monoclinic hafnium oxide in P2$_{1}$/c, Au$_{\mathrm{Hf}}$, net spin 0 μB at charge +1 and 1 μB at charge 0, in a metastable form at charge 0 | DFT (r2SCAN) (remark: one charge is never the lowest (negative U)) | mass-weighted displacement ΔQ between the charge states (+1/0): 2.16 amu^½ Å | largest displacement of an atom between the charge states (+1/0): 0.24 Å